Simulation summary

formula  method  interband ε2 (0.5 eV)  interband ε2 (0.75 eV)  interband ε2 (1 eV)  interband ε2 (1.25 eV)  interband ε2 (1.5 eV)  interband ε2 (2 eV)
CsCl-type NdHg  DFT (r2SCAN)  25  29  37  29  21  17